Simulation summary

1. cuprite (copper(I) oxide), defect pair of a N atom occupying an O lattice site and a Cl atom occupying an O lattice site, charge 0, Cs symmetry, local vibrational mode: the 2nd highest of 2 found about its light atoms: r²SCAN (remark: the structure may be metastable in r2SCAN; may lie within the host's longitudinal optical band) fraction of the mode's kinetic energy localized on the defect's N atom 0.77, fraction of the mode's kinetic energy on a Cu atom 1.85 Å from the defect's N atom (larger fraction of 2 such atoms) 0.07, lesser of the fractional contributions to the mode kinetic energy from the 2 Cu neighbours 1.85 Å away from the N of the defect 0.07, angular deviation from ⟨110⟩ of the motion of the nitrogen atom in the defect 1 °
2. the reaction H2O* → OH* + H* on Ir(211) precovered with 1.6 hfac per nm², 1.82 nm² cell, hfac: hexafluoroacetylacetonate: RPBE//rev-vdW-DF2 (remark: not checked against measurements) surface reaction energy ΔE, each adsorbate in its own cell -0.51 eV